First-principles data

Compound	Symmetry	Case	Method	Remark	Result	measured
Ga2 Hf1 Zn2	Cmcm	-	HSE06	-	N(E) within ~0.2 eV of E<sub>F</sub> 0.262 states/eV per atom	-
Co2 Mn1 Sn3	Cmmm	-	PBEsol	-	volume 17 A^3/atom	-
ordered LaAs<sub>0.8</sub>Sb<sub>0.2</sub>	C2/m	-	PBEsol	-	N(E) within ~0.4 eV of E<sub>F</sub> 0.214 states/eV per atom	-
ordered PtIn<sub>1.5</sub>Ga<sub>0.5</sub>	Pn-3m	-	r²SCAN	-	volume 21 A^3/atom	-
O7 Sc2 V2	C2/m	S substitutional on O (S<sub>O</sub>) (2-fold site), 7.14% S	PBEsol	-	M<sub>tot</sub> per cell 4 Bohr magnetons; highest spin magnetic moment among all atomic sites 0.765 Bohr magnetons	-
Al2 O1 Y4	-	(100) film, about 11 Å thick (on the ordered crystal's own axes), with Sc for the outermost Y	PBEsol	-	mean nearest-neighbour distance 2.565 Å; separation of the outermost nuclei along the surface normal 9.100 Å; distance from a substituted site to the nearest host atom in the film 2.103 Å	-
Pd5 Te1 (110) surface	C2/m	9.2 Å film	vdW-DF-cx	doubtful: it includes the strain energy of another functional's geometry	surface energy γ 1.4 J/m²	-
Al3 As5 B2	Cm	neutral B vacancy (VB), 30-atom cell, from the pure elements	HSE06	doubtful: it includes the strain energy of another functional's geometry	defect formation enthalpy ΔH<sub>f</sub> 2.3 eV	-
Al1 In5 N1 P5	Cm	neutral P vacancy (VP) (site 3 of 5), 24-atom cell	LDA	-	calculated electronic gap between occupied and empty levels 0.000 eV	-
Mg1 S4 Sn1 Tl2	I-42m	Sb substitutional on Sn (SbSn), 1 in 4	LDA	doubtful: the moment doesn't fit the electron count, so bands are partly filled on this k-mesh	M<sub>tot</sub> per cell 0.814 Bohr magnetons; highest spin magnetic moment among all atomic sites 0.145 Bohr magnetons	-
Hf1 Ir1 Sn1	F-43m	-	PBEsol	-	bulk modulus B<sub>0</sub> 159 GPa	-
lead monotelluride (11-20) surface	P6<sub>3</sub>/mmc	6.7 Å film	LDA	-	E<sub>vac</sub> − E<sub>F</sub> 4.6 eV	PbTe (cubic, Fm-3m): work function = 5 eV (298 K)
As1 Bi1 S6 Sr1	P312	-	HSE06	-	calculated E<sub>g</sub> 0.8 eV	-
L12 FePd<sub>3</sub>	-	Au substitutional on Pd (AuPd), 1 in 24	PBEsol	-	N(E) within ~0.4 eV of E<sub>F</sub> 1.051 states/eV per atom; spin polarisation near the Fermi level -53.41 %; highest spin magnetic moment among all atomic sites 3.303 Bohr magnetons	-
Fe7 Mn1 (100) surface	I4/mmm	3.9 Å film	HSE06	-	total magnetic moment per atom 3.1 Bohr magnetons per atom	-
Ag4TeO4S	P213	As substituting for S, 1 in 4	LDA	doubtful: it includes the strain energy of another functional's geometry	substitution energy E<sub>sub</sub> 1.9 eV	-